Computed values

## palladium diarsenide (110)/cubic hafnium oxide (110) interface
r2SCAN+rVV10 results
remark: this method failed a lab check: work of separation
work of separation: 0.88 J/m²

## hexagonal niobium nitride (101̄0)/magnesium aluminate (100) interface
r2SCAN+rVV10 results
remark: this method failed a lab check: work of separation
work of separation: 1.04 J/m²

## gallium selenide (0001) (P6₃/mmc)/rhombohedral alumina(0001) interface
r2SCAN+rVV10 results
work of separation: 0.39 J/m²
minimum distance across the interface d_min: 2.85 Å
interfacial dipole: -0.48 eV

## strontium titanate (110)/gadolinium tantalate (001) interface
r2SCAN+rVV10 results
work of separation: 1.67 J/m²
minimum distance across the interface d_min: 2.06 Å
interfacial dipole: -0.45 eV

## Pnma GeS(001) on Fm-3m K2O(110)
r2SCAN+rVV10 results
work of separation: 1.05 J/m²
minimum distance across the interface d_min: 1.73 Å
interfacial dipole: 2.14 eV

## P6/mmm TaB2(10-11) on P4/mmm Sr2Nb5O9(001)
r2SCAN+rVV10 results
work of separation: 1.50 J/m²
minimum distance across the interface d_min: 2.31 Å
contact potential: 3.18 eV

## R-3m BaGeF6(11-20) on P-3m1 Ge2Sb2Te5(0001)
r2SCAN+rVV10 results
work of separation: 0.21 J/m²
minimum distance across the interface d_min: 3.03 Å
interfacial dipole: 0.04 eV

## quartz-type silica(0001)/silver(001) interface
r2SCAN+rVV10 results
remark: this method failed a lab check: a work of adhesion's change between two substrates
work of separation: 0.32 J/m²
interfacial work of adhesion (bounded above by 2γ of the metal): 0.32 J/m²
contact angle: 139 deg
measured: Ag on SiO2: work of adhesion 0.174 J/m² (1373 K, liquid metal, in He-5%H2, sessile drop)

## aluminum tetraoxycarbide (110)/calcium metaantimonate (112̄0) interface
r2SCAN+rVV10 results
work of separation: 2.30 J/m²
minimum distance across the interface d_min: 1.79 Å
interfacial dipole: -0.16 eV

## bismuth oxytelluride (101)/indium monoselenide (0001) (P6̄m2) interface
r2SCAN+rVV10 results
work of separation: 0.28 J/m²
minimum distance across the interface d_min: 3.41 Å

## Sr₂SnS₄(010)/strontium metavanadate (001) interface
r2SCAN+rVV10 results
work of separation: 0.58 J/m²
minimum distance across the interface d_min: 2.52 Å
interfacial dipole: -0.29 eV

## CoPt(001)/tungsten mononitride (101̄2) interface
r2SCAN+rVV10 results
work of separation: 5.30 J/m²
minimum distance across the interface d_min: 2.41 Å
contact potential: 0.24 eV

## Rb₂HgO₂(001)/boron arsenide (110) interface
r2SCAN+rVV10 results
work of separation: 0.26 J/m²
minimum distance across the interface d_min: 3.47 Å
interfacial dipole: -1.93 eV

## Pt₂Ge(101̄0)/lanthanum monoselenide (100) interface
r2SCAN+rVV10 results
work of separation: 2.33 J/m²
minimum distance across the interface d_min: 2.85 Å
contact potential: 2.91 eV

## P6/mmm YGa2(11-20) on P-1 Fe3Al2Si3(001)
r2SCAN+rVV10 results
remark: this method failed a lab check: work of separation
work of separation: 2.85 J/m²

## orthorhombic strontium zirconate (001)/manganese(II) fluoride (100) interface
r2SCAN+rVV10 results
work of separation: 1.78 J/m²
minimum distance across the interface d_min: 1.96 Å
interfacial dipole: -1.50 eV